DFT results

palladium nickel germanide PdNi₇Ge₄ in #6, Cu_{Ni} (site 2 of 7), site fraction 1/14
functional: PET-OMat-S (machine-learned potential)
ΔE_sub: 0.6 eV

Y4IrIn in F-43m, Pd substituting for Ir, 1 in 4
functional: MACE-MPA-0 (machine-learned potential)
ΔE_sub: 0.3 eV

magnesium vanadium oxide MgV₂O₄ in #156, Sn_{V} (site 6 of 6), site fraction 1/12
functional: MS0
remark: doubtful: the cell isn't fully relaxed
ΔE_sub: 3.6 eV

SrH₁₂O₆Cl₂ in #150, Te_{Cl}, site fraction 1/4
functional: GGA-PBEsol
ΔE_sub: 3.5 eV

yttrium manganese gold carbide Y₂MnAuC in #123, O_{C}, site fraction 1/6
functional: SOGGA
remark: doubtful: it includes the strain energy of another functional's geometry
ΔE_sub: -4.6 eV

LaPt2PdSi2 in C2/m, Al substituting for Pt, 1 in 8
functional: optB88-vdW
remark: doubtful: it includes the strain energy of another functional's geometry
ΔE_sub: 1.3 eV

Nb3N in Pnma, Zr substituting for Nb (14-fold site), 1 in 24
functional: GGA-PBEsol
ΔE_sub: -0.3 eV

TaSn₂S₂Se₄ in #156, Cl_{S} (next to 3 Ta), site fraction 1/8
functional: PET-OMat-S (machine-learned potential)
remark: doubtful: it includes the strain energy of another functional's geometry
ΔE_sub: -1.0 eV

intermetallic CaCoGa₄ in #11, Ir_{Co}, site fraction 1/4
functional: r²SCAN
ΔE_sub: -1.1 eV

Bi3SbSe3 in P21/m, Ge substituting for Bi (next to 1 Sb and 5 Se), 1 in 12
functional: vdW-DF2
remark: doubtful: it includes the strain energy of another functional's geometry
ΔE_sub: 0.7 eV

gallium aluminum arsenide Ga₂AlAs₃ in #146, Ge_{Al} (site 1 of 2), site fraction 1/8
functional: N12
remark: doubtful: it includes the strain energy of another functional's geometry
ΔE_sub: 1.2 eV

zirconium titanium selenide ZrTiSe₄ in #10, Sn_{Se} (next to 1 Ti and 2 Zr), site fraction 1/16
functional: rVV10
ΔE_sub: 2.2 eV

CaZnO2 in P3121, Ag substituting for Zn, 1 in 9
functional: HSE
remark: doubtful: it includes the strain energy of another functional's geometry
ΔE_sub: 3.9 eV

intermetallic YCo₂Ga₂ in #67, Ti_{Y}, site fraction 1/6
functional: HSE
ΔE_sub: 1.7 eV

intermetallic Ca₂Pt₃CuAl₄ in #21, Ga_{Al} (site 1 of 3), site fraction 1/12
functional: r²SCAN
ΔE_sub: 0.4 eV

Gd4Sb3 in I-43d, Sr substituting for Gd, 1 in 16
functional: GGA-PBEsol
ΔE_sub: 0.3 eV

cubic Laves phase NbCr₂, Fe_{Cr}, site fraction 1/16
functional: r²SCAN
ΔE_sub: 0.3 eV

titanium tin platinum selenide TiSnPt₂Se₈ in #2, Sb_{Se} (site 4 of 4), site fraction 1/16
functional: HSE
remark: doubtful: it includes the strain energy of another functional's geometry
ΔE_sub: 1.6 eV

CoAlCl6, Zn substituting for Co in a sheet, 1 in 4
functional: r²SCAN
remark: doubtful: the cells may be in different spin or electronic states, so their differences needn't come from the stated change
ΔE_sub: 1.7 eV

titanium selenide Ti₃Se₄ in #176, Hf_{Ti}, site fraction 1/12
functional: rMS-RPBEl
remark: doubtful: it includes the strain energy of another functional's geometry
ΔE_sub: 0.0 eV

magnesium zinc oxide Mg₂ZnO₃ in #131, Al_{Zn}, site fraction 1/8
functional: GGA-PBEsol
remark: doubtful
ΔE_sub: -2.7 eV

TiAl2 in I41/amd, Mo substituting for Al (next to 8 Al and 4 Ti), 1 in 16
functional: MACE-MPA-0 (machine-learned potential)
ΔE_sub: 0.5 eV

intermetallic WPt₆Ag in #123, Li_{Ag}, site fraction 1/4
functional: GGA-PBEsol
ΔE_sub: -1.4 eV

tantalum cobalt boride Ta₂Co₆B in #225, C_{B}, site fraction 1/4
functional: SevenNet-0 (machine-learned potential)
ΔE_sub: 1.0 eV

2H-tin(IV) sulfide in #164, Pt_{Sn}, site fraction 1/9
functional: BEEF-vdW
remark: doubtful: it includes the strain energy of another functional's geometry
ΔE_sub: -0.1 eV

MgAg₂SiS₄ in #121, Bi_{Si}, site fraction 1/4
functional: MS-PBEl
remark: doubtful: it includes the strain energy of another functional's geometry
ΔE_sub: 2.6 eV

intermetallic TaNb₃Mo in #2, Bi_{Ta}, site fraction 1/6
functional: HSE
ΔE_sub: 0.4 eV

PtCu3 in Pm-3m, Lu substituting for Pt, 1 in 8
functional: r²SCAN
ΔE_sub: 0.4 eV

intermetallic Sr₅Mg₄Zn in #123, Ga_{Zn}, site fraction 1/4
functional: GGA-PBEsol
ΔE_sub: -0.5 eV

Th3P4-type trizirconium tetranitride, F_{N}, site fraction 1/16
functional: PET-MAD-S 1.6 (machine-learned potential)
ΔE_sub: -2.1 eV

magnesium vanadium oxide MgVO₃ in #63, Ti_{V}, site fraction 1/6
functional: GGA-PBEsol
ΔE_sub: -2.0 eV

PtSSe in #164, Ga_{Pt}, site fraction 1/8
functional: rev-vdW-DF2
ΔE_sub: -0.3 eV